Compound	Symmetry	Case	Functional	Result
In$_2$AlN$_3$	P3m1, no. 156	-1.5% uniaxial strain along [0001]	PBEsol	strain energy per atom 2.690 meV/atom; uniaxial stress (+ tensile, − compressive) -3.969 GPa
ordered Cd$_{0.5}$Zn$_{0.5}$Se$_{0.5}$Te$_{0.5}$	P3m1, no. 156	-1.5% biaxial strain in the (0001) plane	LDA	strain energy per atom 3.570 meV/atom; mean in-plane stress (negative in compression) -1.389 GPa
B1 ZnO	-	+3.6% shear strain between [110] and [001]	r2SCAN	strain energy per atom 3.612 meV/atom; shear stress 3.313 GPa
ordered Mg$_{0.6}$Zn$_{0.4}$O	R$\bar{3}$m, no. 166	+1.6% biaxial strain in the (0001) plane	PBEsol	strain energy per atom 5.089 meV/atom; mean in-plane stress (negative in compression) 5.524 GPa
TeSe$_3$O$_{12}$	P2, no. 3	+1.5% shear strain between [001] and [010]	CHGNet 0.3.0 (machine-learned potential)	strain energy per atom 0.287 meV/atom; shear stress 0.534 GPa
MgInAlO$_4$	R3m, no. 160	+2% uniaxial strain along [0001]	r2SCAN	strain energy per atom 2.762 meV/atom; uniaxial stress (+ tensile, − compressive) 4.182 GPa
Ta2O5	C2/m	-2% biaxial strain in the (100) plane	r2SCAN+D3(BJ)-ATM+SOC	strain energy per atom 7.075 meV/atom; mean in-plane stress (negative in compression) -3.404 GPa
ZrAuGa	F$\bar{4}$3m, no. 216	+0.75% uniaxial strain along [001]	PBEsol	strain energy per atom 0.334 meV/atom; uniaxial stress (+ tensile, − compressive) 0.752 GPa
ScTiZr$_6$Cu$_4$	I4mm, no. 107	-2.4% biaxial strain in the (001) plane	SevenNet-l3i5 (machine-learned potential)	strain energy per atom 5.383 meV/atom; mean in-plane stress (negative in compression) -1.931 GPa
GaAl$_3$BAs$_5$	R3m, no. 160	-2.25% biaxial strain in the (0001) plane	r2SCAN	strain energy per atom 12.26 meV/atom; mean in-plane stress (negative in compression) -4.284 GPa
BeO	F$\bar{4}$3m, no. 216	+2% biaxial strain in the (110) plane, other dimensions held	MS-B86bl	strain energy per atom 8.663 meV/atom; mean in-plane stress (negative in compression) 9.981 GPa
Ti$_4$N$_3$	Cmmm, no. 65	-2.25% uniaxial strain along [010]	GFN1-xTB (tight binding)	strain energy per atom 2.830 meV/atom; uniaxial stress (+ tensile, − compressive) -2.987 GPa
Ag$_2$HgSiSe$_4$	I$\bar{4}$2m, no. 121	+6.75% shear strain between [110] and [001]	PBEsol	strain energy per atom 7.208 meV/atom; shear stress 1.355 GPa
CsCuS	Cmcm, no. 63	+2.4% uniaxial strain along [010], other dimensions held	r2SCAN	strain energy per atom 1.909 meV/atom; uniaxial stress (+ tensile, − compressive) 0.723 GPa
Sc$_4$Se$_3$SCl$_4$	Fmm2, no. 42	+2% biaxial strain in the (001) plane, other dimensions held	SevenNet-l3i5+D3(BJ) (machine-learned potential)	strain energy per atom 7.158 meV/atom; mean in-plane stress (negative in compression) 2.291 GPa
Al$_4$N$_3$P	P$\bar{4}$3m, no. 215	+2.25% biaxial strain in the (001) plane, other dimensions held	PET-MAD-S 1.6 (machine-learned potential)	strain energy per atom 14.79 meV/atom; mean in-plane stress (negative in compression) 8.013 GPa